r²SCANh gives O₉Rb₂Sr₂Te₂ (P-3m1) a calculated minimum direct band gap of 1.39 eV, a calculated Eg^SOC of 1.33 eV, a ρ_calc of 5.64 g/cm^3 and a formation energy with respect to competing phases of 45 meV/atom.
r²SCAN+U gives F₂Fe₅O₆ (C2) an E_form of -1.79 eV/atom.
r²SCAN+U+rVV10 predicts that H₆MgO₆V (R3) has a magnetic moment per atom of 0.07 μ_B/atom.
r²SCAN+rVV10 predicts that Be₄C₃Mn₂ (P-3m1) has a magnetic moment per atom of 0.00 μ_B/atom.